Simulation summary

Crystal & Space group & System & Method & Remark & γ$_{surf}$ [J/m^2] \\
\hline
Pd$_{3}$CuZn$_{5}$ & C2/m & (0 1 0) surface & r²SCAN & - & 1.4 \\
La$_{3}$CdRh$_{4}$O$_{14}$ & C2 & (2 0 -1) surface & r²SCAN & - & 1.1 \\
hexagonal MnCoSi & - & (11-20) surface & r²SCAN & - & 2.0 \\
defect chalcopyrite cadmium gallium telluride & - & (1 0 2) surface & r2SCAN+rVV10 & - & 0.5 \\
NdPdSb2 & P4/nmm & (101) surface & r²SCAN & - & 0.8 \\
ordered Ba$_{0.8}$Sr$_{0.2}$SnO$_{3}$ & P4/mmm & (2 0 1) surface & r²SCAN & may be polar & 1.4 \\
PdSiS$_{3}$ & C2/m & (4 0 1) surface & r2SCAN+rVV10 & - & 0.2 \\
Co$_{2}$FeAu$_{3}$O$_{6}$ & C2/m & (0 1 0) surface & r2SCAN+U & - & 1.0 \\
RhSnSbO$_{6}$ & P4$_{2}$nm & (1 0 0) surface & r²SCAN & - & 1.6 \\
Sc2C3 & I-43d & (110) surface & r²SCAN & - & 1.1 \\
Ta$_{4}$C$_{3}$SCl & R3m & (0001) surface & GGA-PBEsol & - & 0.1 \\
ordered Cd$_{0.5}$Zn$_{0.5}$S & Pna2$_{1}$ & (0 1 0) surface & r2SCAN+rVV10 & - & 0.6 \\
MnFeNi$_{2}$B$_{3}$ & Pnma & (2 0 1) surface & r²SCAN & - & 2.6 \\
CsTaAs$_{2}$ & I-42d & (1 1 4) surface & r²SCAN & may be polar & 0.6 \\
ScZrTc$_{4}$ & P6$_{3}$mc & (11-23) surface & r²SCAN & - & 2.7 \\
YbTa$_{2}$O$_{6}$ & Pnma & (1 0 0) surface & r²SCAN & may be polar & 1.7 \\
C49-titanium disilicide & - & (0 2 1) surface & r2SCAN+rVV10 & - & 1.9 \\
CsCl-type LiAg & - & (2 1 0) surface & r²SCAN & - & 0.8 \\
La$_{2}$SiP$_{2}$O$_{2}$ & Ibam & (1 1 0) surface & r²SCAN & - & 0.8 \\
Rb$_{3}$Cu$_{5}$Se$_{5}$ & C222$_{1}$ & (1 3 0) surface & r2SCAN+rVV10 & perhaps lowered by a distortion & 0.3 \\
ZrBeB & P6$_{3}$/mmc & (0001) surface & r²SCAN & - & 2.7 \\
HgIn$_{6}$Te$_{4}$ & P-1 & (1 0 -1) surface & r2SCAN+rVV10 & perhaps lowered by a distortion & 0.4 \\
Al$_{2}$(CN$_{2}$)$_{3}$ & R-3c & (11-20) surface & r²SCAN & - & 0.7 \\
Li$_{2}$CaO & P4/nmm & (1 1 0) surface & r²SCAN & - & 0.6 \\